[revPBE] RhZr [Pm-3m]: density of states within about 0.2 eV of the Fermi level = 0.979 states/eV per atom, mean Fermi velocity = 5.340 10⁵ m/s
[WC] CGePb2 [R3m] (remark: without LO-TO splitting): top optical phonon = 435 cm⁻¹